Relaxed structures from a DFT study of these cases:
- an O vacancy with added 2 F near the interface of amorphous ZrO2 on amorphous Al2O3
- an O vacancy near the interface of amorphous ZrO2 on amorphous Al2O3

They can include metastable forms and reference structures, such as a clean host or a free molecule. Learned potentials proposed many of the starting structures, and made any amorphous part.

A periodic cell (Al52F2O157Zr40, charge +1, net moment 1 μB), relaxed in r2SCAN:
251
Lattice="11 0 0 0 11 0 0 0 23.5601" pbc="T T T"
O 0.696 4.476 0.135
Al 3.311 7.099 0.06
Zr 0.029 6.524 0.172
Zr 4.609 2.217 0.412
Zr 1.114 9.425 0.363
O 9.594 3.081 0.514
O 3.751 5.362 0.518
O 7.109 7.226 0.508
O 2.302 0.115 0.576
Zr 8.121 1.773 0.813
Zr 4.512 9.951 1.038
O 10.126 8.261 1.063
Zr 8.059 8.875 1.07
O 1.693 7.519 1.317
O 4.402 7.738 1.385
O 8.631 10.928 1.464
O 7.461 4.947 1.58
O 0.824 1.893 1.666
O 6.345 9.79 1.736
Zr 5.368 5.724 1.832
O 4.369 1.014 1.977
O 5.013 3.61 1.993
O 10.237 5.855 2.129
Zr -0.001 3.759 2.153
O 0.778 9.761 2.402
O 6.994 1.591 2.6
Zr 2.062 0.525 2.748
O 3.361 9.811 2.717
O 1.643 4.313 2.972
Zr 10.692 7.993 3.065
O 8.541 8.915 3.119
Zr 3.005 7.859 3.182
O 3.931 6.075 3.275
O 6.66 6.698 3.337
Zr 8.296 5.333 3.388
Zr 7.531 10.784 3.43
Zr 5.181 2.3 3.57
O 9.502 3.594 3.594
O 1.336 7.012 3.954
O 3.283 1.499 4.083
O 6.953 3.926 4.214
O 9.099 0.771 4.32
O 9.403 6.943 4.402
O 6.087 9.622 4.407
O 0.963 0.701 4.462
Zr 2.65 4.932 4.567
O 4.357 3.79 4.652
Zr 7.445 7.939 4.855
O 10.929 8.916 4.975
Zr 8.361 2.548 5.087
O 6.491 1.482 5.176
O 3.465 8.434 5.233
O 1.702 3.334 5.527
Zr 10.456 10.763 5.538
O 8.507 9.637 5.643
O 7.483 6.009 5.689
Zr 2.333 1.418 5.945
Zr 5.769 4.754 5.898
O 4.155 5.981 5.922
Zr 10.784 7.093 6.124
Zr 4.874 9.652 6.091
O 10.016 5.135 6.25
O 1.501 5.796 6.226
O 4.183 0.565 6.296
O 10.139 2.187 6.371
O 6.493 8.39 6.637
O 7.6 3.475 6.755
O 1.322 10.875 6.793
Zr 0.511 3.973 7.042
Zr 2.975 7.259 6.994
O 4.811 3.379 7.19
Zr 5.797 1.582 7.426
O 1.092 8.118 7.383
O 7.84 0.881 7.603
Zr 8.373 5.279 7.579
Zr 7.83 9.755 7.566
O 9.941 10.486 7.585
O 9.368 7.316 7.658
O 1.56 2.398 7.927
O 6.323 5.453 7.901
O 3.807 8.885 7.895
O 5.863 10.47 7.865
Zr 9.557 1.658 8.327
O 9.887 3.761 8.48
O 3.354 5.878 8.467
Zr 0.75 9.889 8.479
F 0.807 5.492 8.66
O 4.018 1.075 8.898
Zr 5.087 4.375 9.066
O 6.192 2.577 9.196
O 8.377 9.29 9.486
Zr 4.337 10.122 9.529
O 0.009 0.749 9.555
O 8.537 5.652 9.612
Zr 2.287 1.821 9.782
O 3.246 3.662 9.794
O 2.207 10.467 9.796
Zr 9.473 7.474 9.972
O 0.158 8.667 10.055
O 8.962 2.197 10.206
Zr 2.256 5.459 10.186
O 4.448 5.983 10.263
O 5.712 8.565 10.321
O 5.964 0.053 10.534
O 0.905 3.912 10.688
Zr 9.638 4.156 10.662
O 2.483 7.433 10.755
Zr 5.66 1.956 11.097
O 5.659 4.047 11.126
O 10.554 6.15 11.205
Zr 7.333 9.708 11.218
Zr 10.213 0.962 11.515
O 3.753 1.625 11.468
O 3.689 9.488 11.538
Zr 4.52 7.602 11.554
O 1.33 1.525 11.748
O 8.47 7.942 11.652
Zr 1.593 9.094 11.658
O 8.245 0.375 11.99
O 8.273 4.52 12.198
O 10.253 2.847 12.283
Al 6.55 4.876 12.326
O 6.205 6.608 12.344
O 10.938 10.162 12.318
Al 0.959 3.326 12.376
F 3.1 5.719 12.445
Al 2.756 1.291 12.921
O 6.474 2.11 12.958
Al 10.782 6.348 12.961
Al 7.598 7.412 13.175
O 1.143 7.524 13.174
O 6.889 9.141 13.172
O 0.684 4.861 13.338
O 2.095 10.499 13.431
Al 8.104 1.372 13.565
O 2.243 2.954 13.579
O 9.102 6.391 13.759
O 4.229 0.688 13.86
O 9.836 0.812 13.861
Al 2.632 6.612 13.929
O 3.688 8.147 13.895
O 6.616 4.637 14.086
Al 0.308 10.717 14.1
Al 8.406 4.593 14.178
Al 5.618 1.562 14.431
Al 3.601 10.055 14.406
O 8.65 2.859 14.481
O 4.35 5.875 14.673
O 7.02 0.486 14.757
Al 1.515 4.085 14.909
O 6.779 7.347 14.936
Al 6.833 9.717 14.86
O 0.854 1.219 15.111
Al 10.222 2.153 15.128
Al 4.94 7.525 15.168
Al 5.38 4.63 15.328
O 1.934 5.834 15.365
O 5.141 9.484 15.403
O 10.796 9.657 15.413
O 5.198 2.845 15.575
O 10.829 3.833 15.563
O 8.217 9.186 15.825
O 8.42 5.226 15.995
O 3.018 10.738 15.954
Al 8.208 7.309 16.104
Al 2.19 1.313 16.25
O 2.393 3.182 16.211
O 9.981 7.087 16.414
O 9.606 1.22 16.507
Al 9.303 10.422 16.558
Al 10.223 5.192 16.657
Al 0.048 8.466 16.7
O 4.316 7.393 16.829
O 5.828 4.908 17.078
Al 2.217 6.238 17.089
Al 4.317 10.279 17.176
Al 5.468 2.406 17.334
O 5.237 0.737 17.371
O 1.613 7.921 17.363
O 7.211 2.844 17.543
Al 7.617 4.652 17.519
O 0.677 5.504 17.611
O 7.353 7.158 17.687
Al 8.475 1.65 17.757
O 10.328 9.694 17.829
O 7.996 10.967 17.817
O 2.46 1.518 17.958
Al 2.51 3.361 18.002
Al 5.606 7.62 17.996
O 9.535 4.352 18.128
O 3.169 5.174 18.14
O 5.543 9.35 18.188
O 2.968 10.053 18.409
O 4.382 3.15 18.606
Al 4.891 4.973 18.663
Al 2.114 8.652 18.902
Al 6.9 10.198 18.918
O 1.125 3.52 19.159
O 9.09 2.039 19.333
Al 0.104 5.026 19.267
O 7.568 5.098 19.265
O 5.302 6.588 19.369
Al 10.666 10.361 19.433
Al 2.659 0.482 19.464
Al 7.988 6.932 19.469
O 9.717 6.816 19.684
O 7.656 8.812 19.723
O 0.833 0.605 19.759
Al 8.767 3.815 19.784
O 0.653 8.966 19.855
O 1.094 6.209 20.21
O 3.025 7.891 20.174
O 6.667 0.401 20.274
Al 0.962 2.276 20.403
O 2.717 1.975 20.488
O 5.31 4.424 20.47
Al 3.943 3.193 20.589
Al 10.986 7.531 20.619
O 9.416 10.768 20.577
Al 8.226 1.258 20.725
O 10.208 4.214 20.752
O 3.721 10.606 20.768
Al 2.67 6.281 21.015
O 7.796 3.019 21.07
Al 5.698 6.066 21.188
O 7.256 6.923 21.203
Al 5.248 0.26 21.442
O 2.946 4.499 21.353
Al 7.23 8.661 21.431
Al 3.942 8.853 21.387
O 5.033 2.204 21.603
O 5.642 9.334 21.708
Al 6.341 3.446 21.859
O 4.303 6.931 21.942
O 0.402 2.376 22.103
O 0.066 8.052 22.323
Al 9.506 10.605 22.324
O 8.427 0.977 22.5
Al 10.316 3.827 22.55
O 6.344 5.052 22.621
O 8.394 9.265 22.611
O 1.938 6.328 22.682
O 9.406 5.491 22.946
O 3.088 8.894 23.042
Al 2.461 4.51 23.121
O 0.041 10.927 23.079
O 5.088 0.325 23.217
O 2.72 2.737 23.443
Al 1.236 1.496 23.49
O 6.558 2.676 23.509
Al 7.737 5.686 23.505

A periodic cell (Al52F2O157Zr40, charge +1, net moment 1 μB), relaxed in r2SCAN:
251
Lattice="11 0 0 0 11 0 0 0 23.5601" pbc="T T T"
Al 3.277 7.123 0.042
O 0.692 4.488 0.133
Zr 0.023 6.537 0.169
Zr 4.605 2.244 0.42
Zr 1.104 9.441 0.352
O 9.583 3.083 0.507
O 3.733 5.387 0.507
O 2.297 0.127 0.571
O 7.074 7.197 0.559
Zr 8.107 1.763 0.817
Zr 8.022 8.882 1.042
Zr 4.469 9.977 1.026
O 10.099 8.268 1.055
O 1.721 7.544 1.206
O 4.376 7.766 1.375
O 8.592 10.909 1.418
O 0.808 1.905 1.649
O 7.434 4.93 1.613
O 6.305 9.8 1.726
Zr 5.352 5.766 1.834
O 4.328 1.052 1.985
O 4.986 3.641 1.997
Zr 10.948 3.77 2.143
O 10.202 5.837 2.114
O 0.77 9.772 2.383
O 6.948 1.586 2.585
O 3.349 9.857 2.732
Zr 2.039 0.561 2.755
O 1.615 4.267 2.978
Zr 10.627 8.036 3.072
O 8.456 8.901 3.105
Zr 2.976 7.901 3.157
O 3.914 6.113 3.296
Zr 8.252 5.31 3.429
O 6.607 6.67 3.368
Zr 7.427 10.751 3.428
Zr 5.15 2.34 3.573
O 9.462 3.579 3.592
O 1.291 7.053 3.737
O 3.234 1.577 4.09
O 9.067 0.725 4.166
O 6.893 3.883 4.229
O 9.352 6.943 4.405
O 5.988 9.55 4.402
O 0.937 0.752 4.47
Zr 2.6 4.975 4.515
O 4.316 3.826 4.672
Zr 7.385 7.92 4.861
Zr 8.322 2.464 5.031
O 10.871 8.948 4.96
O 6.482 1.393 5.158
O 3.349 8.377 5.264
Zr 10.378 10.848 5.522
O 8.413 9.682 5.623
O 1.687 3.469 5.656
O 7.484 5.939 5.684
Zr 5.742 4.721 5.938
Zr 2.294 1.489 5.957
O 1.406 6.023 5.986
O 4.158 5.969 6.059
Zr 4.795 9.595 6.096
Zr 10.655 7.208 6.161
O 4.129 0.525 6.274
O 9.943 1.9 6.295
O 10.099 5.197 6.369
O 6.437 8.336 6.628
O 7.634 3.403 6.759
O 1.288 10.95 6.813
Zr 2.885 7.194 7.014
O 4.8 3.312 7.223
Zr 0.768 4.287 7.272
O 1.023 8.165 7.405
Zr 5.767 1.499 7.46
Zr 8.385 5.195 7.555
O 9.185 7.425 7.633
Zr 7.805 9.679 7.579
O 9.902 10.441 7.571
O 7.768 0.805 7.777
O 6.304 5.363 7.923
O 3.747 8.797 7.941
O 5.8 10.389 7.851
O 1.542 2.446 7.954
O 2.419 5.386 8.117
Zr 9.533 1.658 8.306
O 9.976 3.73 8.444
Zr 0.703 9.919 8.455
O 3.992 1.025 8.857
F 0.221 5.993 8.937
Zr 5.067 4.296 9.104
O 6.167 2.516 9.241
O 8.402 9.285 9.505
Zr 4.329 10.077 9.529
O 10.962 0.766 9.564
O 8.496 5.601 9.581
Zr 2.311 1.81 9.753
O 2.177 10.454 9.825
O 3.229 3.631 9.88
O 4.248 6.06 9.904
Zr 9.486 7.438 9.914
Zr 2.152 5.489 10.069
O 0.112 8.705 10.059
O 8.962 2.26 10.243
O 5.754 8.521 10.267
O 5.944 0.009 10.528
O 0.838 4.004 10.655
Zr 9.609 4.201 10.657
O 2.302 7.355 10.836
Zr 5.709 1.901 11.148
O 5.615 4.008 11.157
Zr 7.343 9.683 11.195
O 10.383 6.141 11.306
Zr 4.495 7.426 11.334
Zr 10.202 1.054 11.528
O 3.797 1.541 11.462
O 3.686 9.338 11.473
O 8.401 7.878 11.601
Zr 1.563 9.146 11.569
O 1.348 1.615 11.725
O 8.218 0.412 11.992
Al 1.006 3.427 12.345
O 8.216 4.509 12.267
O 10.937 10.248 12.282
O 10.303 2.96 12.36
Al 6.489 4.822 12.367
O 6.115 6.552 12.366
F 3.252 5.817 12.509
Al 2.759 1.305 12.903
O 6.462 2.101 13.042
Al 10.648 6.428 12.99
Al 7.532 7.395 13.124
O 0.918 7.675 13.198
O 6.921 9.127 13.163
O 0.864 5.087 13.336
O 2.101 10.498 13.398
O 2.285 3.021 13.542
Al 8.091 1.329 13.606
Al 2.3 6.677 13.741
O 9.009 6.42 13.823
O 4.209 0.668 13.873
O 9.838 0.826 13.864
O 3.522 8.064 14.018
O 6.556 4.58 14.146
Al 0.314 10.716 14.065
Al 8.375 4.558 14.185
Al 3.565 10.012 14.405
Al 5.62 1.468 14.466
O 8.63 2.833 14.527
O 7.017 0.402 14.788
O 4.505 5.693 14.76
Al 1.628 4.099 14.899
O 6.715 7.362 14.934
Al 6.83 9.613 14.866
O 0.905 1.236 15.055
Al 10.258 2.167 15.092
Al 4.862 7.505 15.15
O 2.259 5.812 15.32
O 5.108 9.43 15.373
O 10.817 9.673 15.406
O 10.891 3.874 15.458
Al 5.473 4.418 15.498
O 5.256 2.661 15.734
O 8.241 9.142 15.831
O 8.442 5.192 15.988
Al 8.234 7.26 16.04
O 3.069 10.764 15.968
Al 2.208 1.319 16.237
O 2.451 3.172 16.199
O 10.029 7.062 16.365
O 9.698 1.229 16.508
Al 9.322 10.414 16.549
Al 10.291 5.198 16.616
Al 0.07 8.463 16.689
O 4.251 7.239 16.815
Al 2.409 6.279 17.079
O 5.887 4.856 17.16
Al 4.291 10.254 17.222
O 1.641 7.918 17.348
Al 5.57 2.274 17.501
O 0.804 5.483 17.499
O 7.287 2.832 17.605
Al 7.688 4.679 17.564
O 7.374 7.071 17.638
O 5.374 0.586 17.679
Al 8.585 1.66 17.773
O 10.347 9.678 17.821
O 8.036 10.995 17.789
O 2.535 1.511 17.941
Al 5.615 7.511 17.945
Al 2.564 3.35 17.999
O 9.615 4.397 18.116
O 5.509 9.225 18.083
O 3.236 5.118 18.164
O 2.941 10.05 18.412
O 4.444 3.092 18.657
Al 4.945 4.909 18.73
Al 6.767 10.292 18.783
Al 2.099 8.643 18.907
O 1.15 3.501 19.111
Al 0.181 5.02 19.19
O 7.632 5.104 19.301
O 9.175 2.057 19.357
O 5.328 6.552 19.36
Al 7.987 6.983 19.448
Al 10.665 10.357 19.43
Al 2.659 0.486 19.472
O 9.712 6.902 19.646
O 7.573 8.873 19.615
O 0.828 0.621 19.717
Al 8.824 3.834 19.816
O 0.668 8.983 19.874
O 1.121 6.242 20.124
O 3.057 7.895 20.145
O 6.669 0.423 20.253
Al 0.943 2.286 20.388
O 2.701 1.981 20.492
O 5.329 4.42 20.503
Al 3.943 3.18 20.622
Al 10.988 7.534 20.609
O 9.419 10.762 20.576
Al 8.239 1.253 20.713
O 10.277 4.248 20.739
O 3.737 10.624 20.744
Al 2.685 6.287 20.984
O 7.826 3.023 21.066
Al 5.728 6.088 21.202
O 7.254 6.993 21.165
O 2.945 4.503 21.328
Al 7.226 8.738 21.338
Al 5.26 0.275 21.445
Al 3.954 8.866 21.371
O 5.049 2.207 21.609
O 5.642 9.37 21.7
Al 6.367 3.453 21.861
O 4.311 6.94 21.929
O 0.393 2.382 22.093
O 0.046 8.046 22.311
Al 9.489 10.606 22.329
O 8.41 0.979 22.491
Al 10.321 3.84 22.549
O 6.391 5.07 22.606
O 1.924 6.324 22.627
O 8.371 9.263 22.58
O 9.396 5.489 22.939
O 3.091 8.924 23.006
Al 2.454 4.528 23.103
O 0.031 10.939 23.063
O 5.08 0.348 23.224
O 2.72 2.753 23.422
Al 1.232 1.507 23.481
O 6.557 2.697 23.515
Al 7.748 5.671 23.557

A periodic cell (Al52F2O157Zr40, charge +2), relaxed in r2SCAN:
251
Lattice="11 0 0 0 11 0 0 0 23.5601" pbc="T T T"
O 0.694 4.492 0.147
Al 3.295 7.124 0.103
Zr 0.016 6.541 0.192
Zr 4.601 2.229 0.421
Zr 1.084 9.453 0.372
O 9.585 3.088 0.525
O 7.048 7.21 0.546
O 2.291 0.132 0.578
O 3.738 5.392 0.559
Zr 8.107 1.772 0.815
O 10.051 8.274 1.043
Zr 8.003 8.896 1.031
Zr 4.45 9.976 1.076
O 1.626 7.556 1.324
O 4.357 7.764 1.449
O 8.582 10.913 1.403
O 7.43 4.947 1.601
O 0.828 1.926 1.654
O 6.294 9.812 1.759
Zr 5.361 5.772 1.881
O 4.318 1.038 1.995
O 4.989 3.636 2.005
O 10.195 5.841 2.116
Zr 10.992 3.778 2.159
O 0.709 9.838 2.377
O 6.948 1.581 2.586
Zr 2.051 0.578 2.756
O 3.297 9.841 2.764
O 1.627 4.309 3.037
Zr 10.62 8.082 3.036
O 8.476 8.918 3.097
Zr 2.963 7.899 3.291
Zr 8.308 5.334 3.391
O 3.935 6.117 3.378
O 6.64 6.683 3.377
Zr 7.436 10.752 3.455
Zr 5.184 2.337 3.574
O 9.499 3.597 3.586
O 1.213 7.091 3.946
O 3.293 1.558 4.123
O 9.084 0.754 4.152
O 6.945 3.903 4.199
O 9.389 6.965 4.385
O 6.013 9.535 4.432
O 0.958 0.773 4.457
Zr 2.682 4.934 4.579
O 4.409 3.85 4.694
Zr 7.453 7.925 4.856
Zr 8.354 2.497 5.01
O 10.867 8.988 4.952
O 6.487 1.421 5.158
O 3.42 8.292 5.26
Zr 10.39 10.857 5.492
O 1.78 3.383 5.636
O 8.412 9.732 5.591
O 7.542 5.962 5.674
Zr 5.856 4.711 5.949
Zr 2.326 1.415 5.967
Zr 10.934 7.147 6.005
O 1.616 5.892 6.114
Zr 4.793 9.457 6.127
O 4.152 0.431 6.283
O 10.019 1.967 6.273
O 10.2 5.181 6.278
O 4.189 5.871 6.375
O 6.508 8.305 6.647
O 7.7 3.462 6.706
O 1.305 10.86 6.749
O 4.877 3.283 7.194
Zr 0.732 4.151 7.199
Zr 5.777 1.45 7.418
O 1.123 8.1 7.394
Zr 8.491 5.272 7.517
Zr 2.95 6.933 7.508
O 9.92 10.461 7.55
O 9.375 7.342 7.629
Zr 7.821 9.707 7.553
O 7.793 0.821 7.675
O 1.523 2.328 7.908
O 6.426 5.344 7.934
O 5.833 10.364 7.886
O 3.765 8.758 7.974
Zr 9.563 1.635 8.254
O 10.002 3.768 8.43
Zr 0.731 9.871 8.397
O 1.532 5.564 8.508
O 3.985 1.026 8.822
Zr 5.115 4.295 9.025
O 6.174 2.458 9.207
O 4.028 6.177 9.412
O 10.985 0.741 9.528
O 8.402 9.291 9.481
Zr 4.332 10.071 9.508
O 8.557 5.618 9.554
O 3.238 3.658 9.665
Zr 2.235 1.814 9.759
O 2.178 10.442 9.782
Zr 9.472 7.459 9.867
O 0.135 8.665 10.006
O 8.923 2.196 10.137
O 5.758 8.477 10.223
Zr 2.133 5.317 10.385
O 0.88 3.694 10.597
Zr 9.566 4.096 10.606
O 5.893 10.987 10.596
O 2.3 7.316 10.846
O 5.622 4.053 11.048
O 10.627 6.029 11.05
Zr 5.668 1.912 11.098
Zr 4.444 7.357 11.213
Zr 7.31 9.636 11.184
O 3.727 1.628 11.4
O 3.694 9.278 11.405
Zr 10.172 0.936 11.472
Zr 1.566 9.11 11.519
O 8.46 7.84 11.573
O 1.302 1.462 11.759
O 8.216 0.364 11.956
F 3.533 5.489 12.009
O 8.204 4.481 12.151
O 10.209 2.849 12.258
Al 6.477 4.827 12.316
O 6.133 6.564 12.282
O 10.926 10.17 12.278
Al 0.928 3.232 12.353
Al 10.719 6.279 12.806
Al 2.764 1.243 12.876
O 6.482 2.122 12.962
Al 7.572 7.351 13.097
O 0.87 7.606 13.073
O 0.798 4.881 13.18
O 6.992 9.101 13.155
O 2.118 10.466 13.409
Al 8.116 1.352 13.544
O 2.257 2.916 13.538
O 9.094 6.304 13.67
O 4.278 0.634 13.752
O 9.861 0.861 13.802
O 3.66 8.106 13.89
Al 0.289 10.719 14.043
O 6.601 4.553 14.083
Al 8.405 4.573 14.134
Al 2.13 7.264 14.225
Al 5.641 1.492 14.401
Al 3.632 10.034 14.397
O 8.654 2.853 14.479
O 7.038 0.429 14.729
O 4.479 5.705 14.735
Al 1.624 4.161 14.803
Al 6.851 9.642 14.841
O 6.8 7.306 14.885
O 0.885 1.21 15.082
Al 10.258 2.168 15.096
Al 4.932 7.419 15.068
O 2.026 5.901 15.337
O 10.896 3.888 15.446
Al 5.456 4.463 15.414
F 1.656 8.494 15.377
O 5.148 9.419 15.364
O 10.613 9.766 15.368
O 5.259 2.674 15.676
O 8.168 9.157 15.907
O 3.176 10.884 15.937
O 8.456 5.224 15.963
Al 8.245 7.306 16.076
Al 2.227 1.387 16.199
O 2.435 3.239 16.163
O 10.062 7.106 16.322
O 9.658 1.251 16.489
Al 10.274 5.218 16.583
Al 0.189 8.513 16.58
Al 9.318 10.415 16.557
O 4.235 7.262 16.757
O 5.875 4.861 17.116
Al 2.385 6.286 17.103
Al 4.309 10.285 17.221
Al 5.562 2.299 17.454
Al 7.668 4.688 17.523
O 7.281 2.845 17.589
O 0.754 5.479 17.553
O 7.359 7.075 17.643
O 1.56 7.801 17.611
O 5.403 0.604 17.696
O 8.063 0 17.829
Al 8.574 1.673 17.769
O 10.432 9.703 17.785
O 2.507 1.554 17.916
Al 5.588 7.522 17.921
Al 2.548 3.387 17.973
O 9.576 4.419 18.11
O 5.486 9.234 18.107
O 3.221 5.133 18.157
O 2.914 10.066 18.395
O 4.433 3.106 18.627
Al 4.937 4.915 18.696
Al 6.757 10.311 18.777
Al 2.077 8.681 19.008
O 1.138 3.565 19.112
Al 0.112 5.093 19.254
O 7.614 5.114 19.279
O 5.298 6.561 19.338
Al 2.618 0.529 19.439
O 9.176 2.065 19.352
Al 7.988 6.994 19.439
Al 10.649 10.383 19.409
O 7.592 8.883 19.602
O 0.798 0.665 19.693
O 9.725 6.851 19.662
Al 8.793 3.823 19.801
O 0.638 9.038 19.958
O 1.099 6.251 20.217
O 3.033 7.924 20.228
O 6.655 0.422 20.263
Al 0.883 2.326 20.377
O 2.664 2.029 20.46
O 5.313 4.431 20.483
Al 3.926 3.212 20.615
Al 10.971 7.563 20.643
O 9.406 10.774 20.57
Al 8.226 1.254 20.704
O 10.247 4.222 20.743
O 3.685 10.656 20.75
O 7.781 3.015 21.031
Al 2.674 6.31 21.046
O 7.237 7.009 21.144
Al 5.712 6.097 21.193
Al 7.214 8.757 21.321
Al 5.239 0.289 21.44
O 2.947 4.528 21.367
Al 3.937 8.878 21.428
O 5.012 2.215 21.61
O 5.622 9.388 21.664
Al 6.346 3.453 21.854
O 4.318 6.947 21.968
O 0.389 2.395 22.101
O 0.043 8.056 22.346
Al 9.485 10.62 22.324
O 8.419 1.004 22.485
Al 10.312 3.844 22.569
O 6.393 5.072 22.58
O 8.35 9.284 22.569
O 1.938 6.351 22.703
O 9.391 5.494 22.943
Al 2.462 4.536 23.141
O 3.091 8.916 23.071
O 0.027 10.95 23.066
O 5.049 0.327 23.223
O 2.722 2.757 23.434
Al 1.227 1.511 23.481
O 6.545 2.692 23.505
Al 7.733 5.685 23.542
